First-principles data

Compound, Case, Functional, Remark, Result
amorphous SiO2 with 4.1 OH per nm², "reaction O-H* + MoO2Cl2 → O-MoO2Cl* + HCl at a full inhibitor layer of dichlorodimethylsilane (bound by SiMe2Cl2 + H* → SiC2H6Cl* + HCl; 2.8 per nm²), 1.45 nm² cell", HSE06-D3(BJ)//r²SCAN+rVV10, not checked against measurements; one patch of a glass that a learned potential made; the slab has a lower form, transition-state energy (relative to the separated reactants) 0.42 eV; activation barrier (from the adsorbed state) 0.98 eV; reaction energy (from the separated reactants to the adsorbed products) 0.19 eV; reaction energy (from the separated reactants to the separated products) 0.19 eV
"H_i defect in amorphous In-Ga-Zn oxide, cation ratio In:Ga:Zn = 3:2:1", "174-atom sample no. 8, Fermi level at the conduction band minimum, against ½H2", HSE06 (relaxed in HSE06), "a learned potential made the glass; the activation energy is too high, to judge by measurements", lowest formation energy plus long-range migration barrier (charge +1) 0.17 eV